## Cu3(SeO3)2I2 in C2/m, no. 12
r2SCAN+rVV10 results
hull distance: 13 meV atom⁻¹
crystal binding energy relative to isolated atoms: 3.57 eV atom⁻¹
theoretical density: 4.81 g/cc
energy of formation including the spin-orbit interaction: -0.663 eV atom⁻¹